According to DFT (PBEsol), MoW (Ama2, #40) (under biaxial strain of +3.6% in the (010) plane, other dimensions fixed) has a density of states within about 0.2 eV of the Fermi level of 0.515 states/eV per atom, an energy relative to the unstrained cell of 76.57 meV/atom and a mean in-plane stress, positive in tension of 20.16 GPa. At the DFT (PBE) level, a 2D form of WNb₃S₄Se₄ (uniaxial strain of +2% in the sheet plane, transverse to the shortest primitive vector) shows a density of states within about 0.2 eV of the Fermi level of 0.604 states/eV per atom. According to r2SCAN+rVV10, VZrO₄ (P-3m1, #164) has a density of states within about 0.2 eV of the Fermi level of 0.394 states/eV per atom, a spin polarisation near the Fermi level of 100 % and a largest spin moment on one atom of 1.171 μB. At the vdW-DF-C09 level, SnGeSe4 (P-3m1) (remark: doubtful) shows a density of states within about 0.2 eV of the Fermi level of 0.202 states/eV per atom. According to DFT (PBE), TaN (P6₃/mmc, #194) has a density of states within about 0.2 eV of the Fermi level of 0.170 states/eV per atom and a mean Fermi velocity of 4.044 10⁵ m/s. According to SCAN, CoI₂ (P4/mmm, #123) (remark: not the ground state) has a density of states within about 0.2 eV of the Fermi level of 0.649 states/eV per atom, a mean Fermi velocity of 3.525 10⁵ m/s, a spin polarisation near the Fermi level of -56.99 % and a largest spin moment on one atom of 2.196 μB. At the optB88-vdW level, NbSiC₂ (P6₃mc, #186) shows a density of states within about 0.2 eV of the Fermi level of 0.423 states/eV per atom. According to DFT (PBEsol), stannite-type SnCoCu₂Se₄ (under biaxial strain of +1.2% in the (110) plane) (remark: doubtful: the k-mesh, or the interpolation on it, may be too coarse) has a density of states within about 0.2 eV of the Fermi level of 0.502 states/eV per atom. According to vdW-DF-C09, TaTiSr₂O₆ (P4/mmm, #123) has a density of states within about 0.2 eV of the Fermi level of 0.197 states/eV per atom. At the DFT (PBE) level, In2O (Pn-3m) shows a density of states within about 0.2 eV of the Fermi level of 0.514 states/eV per atom. At the DFT (PBE) level, Ge₃Sn (C2/m, #12) shows a density of states within about 0.2 eV of the Fermi level of 0.078 states/eV per atom. According to DFT (r2SCAN), Hf2Nb (P-3m1) has a density of states within about 0.2 eV of the Fermi level of 0.841 states/eV per atom. According to DFT (PBE), Mn6GaBi (P-6m2) (+1.6% uniaxial strain along [0001]) has a density of states within about 0.2 eV of the Fermi level of 0.886 states/eV per atom, a spin polarisation near the Fermi level of -1.65 % and a largest spin moment on one atom of 1.915 μB. According to DFT (PBE), β-tin-type InSb (under biaxial strain of +0.8% in the (001) plane) has a density of states within about 0.2 eV of the Fermi level of 0.413 states/eV per atom and a mean Fermi velocity of 11.94 10⁵ m/s. At the DFT (PBEsol) level, Nb₂SnPbO₆ (P4/mmm, #123) (under biaxial strain of +0.8% in the (100) plane) shows a density of states within about 0.2 eV of the Fermi level of 0.416 states/eV per atom and a mean in-plane stress, positive in tension of 3.027 GPa. At the PBE+D3(BJ) level, NiCoO₄ (R-3m, #166) (-3% uniaxial deformation along [11-20]) shows a density of states within about 0.2 eV of the Fermi level of 0.386 states/eV per atom, a spin polarisation near the Fermi level of -74.94 %, a largest spin moment on one atom of 0.747 μB, an energy relative to the unstrained cell of 8.316 meV/atom and a uniaxial stress, positive in tension of -8.524 GPa. According to DFT (r2SCAN), LaRhGe3 (I4mm) (-1.5% biaxial strain in the (110) plane) has a density of states within about 0.2 eV of the Fermi level of 0.323 states/eV per atom, an energy relative to the unstrained cell of 5.484 meV/atom and a mean in-plane stress, positive in tension of -2.848 GPa. According to optB88-vdW, MgReSbBi (I4/mmm, #139) has a density of states within about 0.2 eV of the Fermi level of 0.792 states/eV per atom. At the r2SCAN+rVV10 level, VGe₂As (R3m, #160) shows a density of states within about 0.2 eV of the Fermi level of 0.575 states/eV per atom and a mean Fermi velocity of 2.975 10⁵ m/s. At the MS2 level, delta-AuSn (P63/mmc) (+2% uniaxial strain along [1-100], other dimensions held) shows a density of states within about 0.2 eV of the Fermi level of 0.332 states/eV per atom and a mean Fermi velocity of 11.28 10⁵ m/s. At the BLYP level, Mo₃W₂Ta₂ (C2/m, #12) (under biaxial strain of -0.8% in the (001) plane) shows a density of states within about 0.2 eV of the Fermi level of 0.469 states/eV per atom. At the LAK level, HfZrNbN3 (Imm2) (-2% uniaxial strain along [100]) shows a density of states within about 0.2 eV of the Fermi level of 0.308 states/eV per atom. According to r2SCAN+rVV10, AgCu2Sn (F-43m) has a density of states within about 0.2 eV of the Fermi level of 0.204 states/eV per atom and a mean Fermi velocity of 13.14 10⁵ m/s. According to DFT (PBEsol), MnPd₂Co₂ (R3m, #160) (under biaxial strain of +1.2% in the (0001) plane) (remark: doubtful) has a density of states within about 0.2 eV of the Fermi level of 1.036 states/eV per atom, a largest spin moment on one atom of 3.364 μB and an energy relative to the unstrained cell of 3.656 meV/atom.